{"compound": "single Zr adatom on the Ir(111) surface", "method": "PBEsol", "remark": "the same calculation in r2SCAN+rVV10 missed its lab check on metal adatoms", "E_ad, free-atom reference (negative for exothermic adsorption) [eV]": -8.331}
{"compound": "Pt(111) substrate under thermal ALD cycles of MeCpPtMe3 followed by H2O2", "system": "doses: 10 Pa for 2 s then 100 Pa for 10 s, with 5 s purges", "method": "a mean-field microkinetic model on rev-vdW-DF2 (worse than guessing on published processes)", "remark": "this model missed its lab check; the model has no sink for the precursor's carbon, so any that stays limits growth; saturation is unsure, as dense layers rebuild the surface; self-limited growth, with solid C favoured", "net growth per cycle (GPC) of Pt at 100 °C [atoms/nm²]": 0.18}
{"compound": "ordered In0.5Al0.5P", "space_group": "P-4m2", "system": "substitutional vanadium impurity at the In site", "method": "DD-RSH-CAM", "remark": "this method missed its lab check on levels", "300 K emission peak width (FWHM) for capture of a VBM hole by the -1 charge state [eV]": 0.29}
{"compound": "Si(001) with an overlayer of SiO2 (model 2)", "system": "O atom (bonded to 2 Si at 1.62 to 1.64 Å with an angle of 133°; 2.6 Å from the defect's centre; 1.5 Å into the amorphous SiO2 from the interface) at interstitial H (charge 0; spin moment 1 μB; 0.1 Å into the Si from the interface) in a stack", "method": "HSE06 ΔSCF", "remark": "atoms' shifts narrowly missed their lab check; one small model of the interface; the mean of any spin-split line", "ΔBE(O 1s) vs. the interior mean of defect-free amorphous SiO2 [eV]": -0.58}